When the reaction N-H* + BCl3 → N-BCl2* + HCl (first ligand exchange) on Si(100)-(2×1), with one NH2 and one H on each dimer, and every NH2 on the same side of the row (1.18 nm² cell) is calculated with transition-state theory on rev-vdW-DF2//r2SCAN+rVV10 (remark: r2SCAN+rVV10 missed its lab check on barriers; the products lie above the transition state), the log_10 k(100 °C) for barrier crossing by the adsorbed reactant (k in s⁻¹) is 9.7, the log_10 k(200 °C) for barrier crossing by the adsorbed reactant (k in s⁻¹) is 10.3, the log_10 k(300 °C) for barrier crossing by the adsorbed reactant (k in s⁻¹) is 10.7 and the log_10 k(400 °C) for barrier crossing by the adsorbed reactant (k in s⁻¹) is 10.9.